DFT results

When Ti(N(CH3)2)Cl2* dissociation to TiCl2* and N(CH3)2* on Al-terminated Al3Ti(110) is calculated with harmonic transition-state theory on rev-vdW-DF2 (remark: this method missed its lab check on barriers), the lg(k_fwd/s⁻¹) at 200 °C is 3.2, the lg(k_fwd/s⁻¹) at 300 °C is 4.9, the lg(k_fwd/s⁻¹) at 400 °C is 6.1 and the base-10 logarithm of the per-site reverse rate constant in s⁻¹ at 300 °C and unit coverages is 6.4.

When the reaction Ta(NH2)* → Ta* + NH2* on N-terminated ε-TaN(10-11) is calculated with harmonic transition-state theory on optB88-vdW//rev-vdW-DF2 (remark: the same calculation in rev-vdW-DF2 missed its lab check on barriers), the lg(k_fwd/s⁻¹) at 200 °C is 2.8, the lg(k_fwd/s⁻¹) at 300 °C is 4.5, the lg(k_fwd/s⁻¹) at 400 °C is 5.8 and the base-10 logarithm of the per-site reverse rate constant in s⁻¹ at 300 °C and unit coverages is 6.0.

When the reaction NH3* → NH2* + H* on Mo(321) precovered with 9.0 C per nm² (1.11 nm² cell) is calculated with harmonic transition-state theory on RPBE//rev-vdW-DF2 (remark: the surface itself rearranges; the search may have missed a lower arrangement of the layer; may include a further rebuilding of the surface), the lg(k_fwd/s⁻¹) at 200 °C is 1.8, the lg(k_fwd/s⁻¹) at 300 °C is 3.6 and the lg(k_fwd/s⁻¹) at 400 °C is 4.8.

When the reaction CH3OH* → CH3* + OH* on Si-terminated TaSi2(10-12) is calculated with harmonic transition-state theory on optB88-vdW//rev-vdW-DF2 (remark: the same calculation in rev-vdW-DF2 missed its lab check on barriers; a structure isn't fully relaxed; a lower path, on which other bonds change too, may exist), the lg(k_fwd/s⁻¹) at 200 °C is 3.5, the lg(k_fwd/s⁻¹) at 300 °C is 5.3, the lg(k_fwd/s⁻¹) at 400 °C is 6.6, the base-10 logarithm of the per-site reverse rate constant in s⁻¹ at 300 °C and unit coverages is -9.1 and the log10 of the reaction probability per gas-surface collision at 300 °C is -6.1.

We ran harmonic transition-state theory on rev-vdW-DF2 on the surface reaction HfHNCl_ads → HfHN_ads + Cl_ads on HfN(100), Hf/N termination (remark: this method missed its lab check on barriers; the program warned about an electronic state) and found that its lg(k_fwd/s⁻¹) at 200 °C is 3.6, its lg(k_fwd/s⁻¹) at 300 °C is 5.2, its lg(k_fwd/s⁻¹) at 400 °C is 6.3 and its base-10 logarithm of the per-site reverse rate constant in s⁻¹ at 300 °C and unit coverages is 10.0.

When Rh(111): cyclo[CCCH2CHCHCCH2CH]* → cyclo[CCCH2CHCHCCHCH]* + H* is calculated with harmonic transition-state theory on optB88-vdW//rev-vdW-DF2 (remark: the same calculation in rev-vdW-DF2 missed its lab check on barriers), the lg(k_fwd/s⁻¹) at 200 °C is 7.6, the lg(k_fwd/s⁻¹) at 300 °C is 8.6, the lg(k_fwd/s⁻¹) at 400 °C is 9.3 and the base-10 logarithm of the per-site reverse rate constant in s⁻¹ at 300 °C and unit coverages is 5.6.

We ran harmonic transition-state theory on optB88-vdW//rev-vdW-DF2 on CHCHCCCH2CHC(a) → CCHCH2CCCHC(a) + H(a) on the Ir(111) facet (remark: the same calculation in rev-vdW-DF2 missed its lab check on barriers) and found that its lg(k_fwd/s⁻¹) at 200 °C is 4.8, its lg(k_fwd/s⁻¹) at 300 °C is 6.3, its lg(k_fwd/s⁻¹) at 400 °C is 7.4 and its base-10 logarithm of the per-site reverse rate constant in s⁻¹ at 300 °C and unit coverages is 7.9.

We ran harmonic transition-state theory on rev-vdW-DF2 on CC(O)O(a) → CCO(a) + O(a) on the Cu(111) facet (remark: this method missed its lab check on barriers) and found that its lg(k_fwd/s⁻¹) at 200 °C is 9.5, its lg(k_fwd/s⁻¹) at 300 °C is 10.1, its lg(k_fwd/s⁻¹) at 400 °C is 10.5 and its base-10 logarithm of the per-site reverse rate constant in s⁻¹ at 300 °C and unit coverages is 2.4.

When the decomposition of adsorbed MoCl2 to adsorbed MoCl and adsorbed Cl on the silicon-terminated (10-11) face of hexagonal MoSi2 is calculated with harmonic transition-state theory on RPBE//rev-vdW-DF2 (remark: a bond is so stretched that an adsorbate may be little more than its pieces; the barrier may be too low, as DFT didn't follow the whole path; the barrier may be far too high, as the path may not begin at the reactant's lowest pose; the path may not begin at the reactant's pose), the lg(k_fwd/s⁻¹) at 200 °C is 6.8, the lg(k_fwd/s⁻¹) at 300 °C is 7.8 and the lg(k_fwd/s⁻¹) at 400 °C is 8.5.

We ran harmonic transition-state theory on RPBE//rev-vdW-DF2 on the reaction SiClCH3* → CH3* + SiCl* on Si-terminated PtSi(011) (axes b < a < c) and found that its lg(k_fwd/s⁻¹) at 200 °C is 1.8, its lg(k_fwd/s⁻¹) at 300 °C is 3.7, its lg(k_fwd/s⁻¹) at 400 °C is 5.0 and its base-10 logarithm of the per-site reverse rate constant in s⁻¹ at 300 °C and unit coverages is -1.2.

We ran harmonic transition-state theory on RPBE//rev-vdW-DF2 on CCHCH2CC(a) → CCHCHCC(a) + H(a) on the Ru(0001) facet and found that its lg(k_fwd/s⁻¹) at 200 °C is 4.4, its lg(k_fwd/s⁻¹) at 300 °C is 5.9, its lg(k_fwd/s⁻¹) at 400 °C is 7.0 and its base-10 logarithm of the per-site reverse rate constant in s⁻¹ at 300 °C and unit coverages is 4.5.

We ran harmonic transition-state theory on RPBE//rev-vdW-DF2 on the reaction SiI2N(C(CH3)(NCH3))(CH3)* → SiIN(C(CH3)(NCH3))(CH3)* + I* on Ru/Si-terminated CsCl-type RuSi(110) (remark: the saddle has no imaginary mode on a rigid slab) and found that its lg(k_fwd/s⁻¹) at 200 °C is 8.7, its lg(k_fwd/s⁻¹) at 300 °C is 9.3, its lg(k_fwd/s⁻¹) at 400 °C is 9.8 and its base-10 logarithm of the per-site reverse rate constant in s⁻¹ at 300 °C and unit coverages is 4.4.